DFT results

## oxidative addition reaction Ir(CH2CHCH2)(CO)2 + SiH2Cl2 → Ir(CH2CHCH2)(SiH2Cl)Cl(CO)2 in the gas phase
ωB97X-D3(BJ) results
remark: the path may end in a higher isomer of the product
charge on the iridium centre in the product by Hirshfeld partitioning: 0.13 e

## oxidative addition reaction IrH(PF3)3 + HCl → IrH2Cl(PF3)3 in the gas phase
ωB97X-D3(BJ) results
charge on the iridium centre in the product by Hirshfeld partitioning: -0.12 e